{"compound": "(010) C54 titanium disilicide surface", "space_group": "Fddd, orthorhombic", "system": "film thickness 6.2 Å", "method": "MACE-MPA-0 (machine-learned potential)", "surface energy γ [J m⁻²]": 1.98}
{"compound": "(110) anatase titanium dioxide surface", "space_group": "I4₁/amd, tetragonal", "system": "film thickness 6.7 Å", "measured": "TiO2 (anatase, I41/amd): mean surface energy = 0.7 J/m²", "method": "PBE+U", "remark": "doubtful: it includes the strain energy of another functional's geometry", "surface energy γ [J m⁻²]": 1.48}
{"compound": "CaF2", "space_group": "Pnma", "system": "(010) surface, 7.3 Å film", "measured": "CaF2 (Fm-3m): surface energy = 0.45 J/m² (experimental)", "method": "SevenNet-0+D3(BJ) (machine-learned potential)", "surface energy γ [J m⁻²]": 0.81}
{"compound": "(100) beta-gallium(III) oxide surface", "system": "film thickness 11.8 Å", "method": "DFT-PBE", "remark": "doubtful: it includes the strain energy of another functional's geometry", "surface energy γ [J m⁻²]": 0.39}
{"compound": "(101) diiron boride surface", "space_group": "I4/mcm, tetragonal", "system": "film thickness 4.8 Å", "method": "PET-OMat-S (machine-learned potential)", "surface energy γ [J m⁻²]": 2.74}
{"compound": "Nb4V2C3N3", "space_group": "C2/m", "system": "(100) surface, 13.7 Å film", "method": "DFT-PBE", "remark": "doubtful: it includes the strain energy of another functional's geometry", "surface energy γ [J m⁻²]": 2.32}
{"compound": "(010) loellingite iron diarsenide surface", "system": "film thickness 15.0 Å", "method": "WC", "remark": "doubtful: it includes the strain energy of another functional's geometry", "surface energy γ [J m⁻²]": 1.57}
{"compound": "(110) mercury telluride surface", "space_group": "F-43m, cubic", "system": "film thickness 7.1 Å", "method": "SCAN", "remark": "doubtful: it includes the strain energy of another functional's geometry", "surface energy γ [J m⁻²]": 0.17}
{"compound": "CdZnTe2", "space_group": "P3m1", "system": "(11-20) surface, 4.4 Å film", "method": "SevenNet-0+D3(BJ) (machine-learned potential)", "surface energy γ [J m⁻²]": 0.30}
{"compound": "(11-20) ZnCdS₂ surface", "space_group": "P3m1, trigonal", "system": "film thickness 5.9 Å", "method": "DFT-PBEsol", "surface energy γ [J m⁻²]": 0.42}
{"compound": "(001) eta-Sn₄Au surface", "space_group": "Ccce, orthorhombic", "system": "film thickness 10.0 Å", "method": "MACE-MPA-0 (machine-learned potential)", "surface energy γ [J m⁻²]": 0.39}
{"compound": "FeB-type HfSi", "space_group": "Pnma", "system": "(001) surface, 10.3 Å film", "method": "DFT-PBEsol", "remark": "doubtful: it includes the strain energy of another functional's geometry", "surface energy γ [J m⁻²]": 2.61}
{"compound": "(11-20) LuRbSe₂ surface", "space_group": "R-3m, rhombohedral", "system": "film thickness 4.2 Å", "method": "DFT-PBE", "surface energy γ [J m⁻²]": 0.31}
{"compound": "(100) barium monosilicide surface", "space_group": "Cmcm, orthorhombic", "system": "film thickness 9.9 Å", "method": "DFT-PBEsol", "surface energy γ [J m⁻²]": 0.84}
{"compound": "(111) alpha-lithium oxide surface", "system": "film thickness 5.3 Å", "method": "DFT-PBE", "surface energy γ [J m⁻²]": 0.53}
{"compound": "PdNiSi2", "space_group": "Pmn21", "system": "(010) surface, 10.7 Å film", "method": "DFT-PBEsol", "surface energy γ [J m⁻²]": 1.92}
{"compound": "(110) RuMo surface", "space_group": "Pm-3m, cubic", "system": "film thickness 6.6 Å", "method": "PET-OMat-S (machine-learned potential)", "surface energy γ [J m⁻²]": 2.01}
{"compound": "(11-20) Al₃GaAsSb₃ surface", "space_group": "R3m, rhombohedral", "system": "film thickness 6.5 Å", "method": "PET-OMat-S (machine-learned potential)", "surface energy γ [J m⁻²]": 0.54}
{"compound": "(111) antifluorite potassium telluride surface", "system": "film thickness 4.8 Å", "method": "DFT-PBE", "surface energy γ [J m⁻²]": 0.14}
{"compound": "(100) diiron arsenide surface", "space_group": "P4/nmm, tetragonal", "system": "film thickness 3.6 Å", "method": "WC", "remark": "doubtful: it includes the strain energy of another functional's geometry", "surface energy γ [J m⁻²]": 1.89}
{"compound": "(11-20) W₂CO surface", "space_group": "P3m1, trigonal", "system": "film thickness 4.4 Å", "method": "DFT (r2SCAN)", "remark": "doubtful: it includes the strain energy of another functional's geometry", "surface energy γ [J m⁻²]": 1.54}
{"compound": "(11-20) AlInNSb surface", "space_group": "P3m1, trigonal", "system": "film thickness 3.9 Å", "method": "DFT-PBE", "surface energy γ [J m⁻²]": 0.14}
{"compound": "(111) face-centered cubic palladium surface", "system": "film thickness 9.0 Å", "measured": "Pd (fcc, Fm-3m): mean surface energy = 2.1 J/m²", "method": "PW91", "remark": "doubtful: it includes the strain energy of another functional's geometry", "surface energy γ [J m⁻²]": 1.21}
{"compound": "(11-20) LuYSe₂F₂ surface", "space_group": "R-3m, rhombohedral", "system": "film thickness 8.1 Å", "method": "r2SCAN+SOC", "remark": "doubtful: it includes the strain energy of another functional's geometry", "surface energy γ [J m⁻²]": 0.71}
{"compound": "(11-20) AlGa₂In₂P₅ surface", "space_group": "R3m, rhombohedral", "system": "film thickness 7.9 Å", "method": "PET-OMat-S (machine-learned potential)", "surface energy γ [J m⁻²]": 0.63}
{"compound": "(010) PdPtSi₂ surface", "space_group": "Pmc2₁, orthorhombic", "system": "film thickness 6.1 Å", "method": "DFT-PBEsol", "remark": "doubtful: it includes the strain energy of another functional's geometry", "surface energy γ [J m⁻²]": 2.19}
{"compound": "(10-11) Al₄Cd surface", "space_group": "R-3m, rhombohedral", "system": "film thickness 7.5 Å", "method": "DFT-PBEsol", "surface energy γ [J m⁻²]": 0.85}
{"compound": "(100) Al₂NiPt surface", "space_group": "P2₁, monoclinic", "system": "film thickness 4.7 Å", "method": "r2SCAN+rVV10", "remark": "doubtful: it includes the strain energy of another functional's geometry", "surface energy γ [J m⁻²]": 1.92}
{"compound": "(010) beta-NaFeO2-type magnesium silicon nitride surface", "system": "film thickness 9.7 Å", "method": "DFT-PBE", "surface energy γ [J m⁻²]": 1.91}
{"compound": "(11-20) NaKGe₇ surface", "space_group": "P3m1, trigonal", "system": "film thickness 6.3 Å", "method": "DFT (r2SCAN)", "remark": "doubtful: it includes the strain energy of another functional's geometry", "surface energy γ [J m⁻²]": 0.26}
{"compound": "(001) rock-salt barium sulfide surface", "space_group": "Fm-3m, cubic", "system": "film thickness 9.6 Å", "method": "PET-MAD-S 1.6 (machine-learned potential)", "surface energy γ [J m⁻²]": 0.39}
{"compound": "MnP-type NiSi", "space_group": "Pnma", "system": "(001) surface, 11.2 Å film", "method": "DFT (r2SCAN)", "remark": "doubtful: it includes the strain energy of another functional's geometry", "surface energy γ [J m⁻²]": 2.04}